First-principles data

At the HSE06 level, Mo2As2P in Imm2 (remark: doubtful: it includes the strain energy of another functional's geometry) shows a formation energy of -0.4 eV/atom.
At the LDA level, the Sr-Ni compound Sr$_{2}$Ni$_{3}$ in Immm, No. 71 (remark: doubtful: it includes the strain energy of another functional's geometry) shows a formation energy of 0.0 eV/atom.